Calculated properties

crystal; symmetry; system; theory; remark; top optical phonon [cm⁻¹]
ScTlGeI6; P312; -; DFT-r2SCAN; without LO-TO splitting; 208
triclinic ordered Cs₀.₂₅Rb₀.₇₅HSe; P1; -1% uniaxial strain along [100]; DFT-r2SCAN; without LO-TO splitting; 2365
rhombohedral CuGaW₂O₆; R3; -; DFT-r2SCAN; without LO-TO splitting; 670
cubic TiFeNiAl; F4̄3m; +1.5% biaxial strain in the (001) plane; DFT-r2SCAN; without LO-TO splitting; 347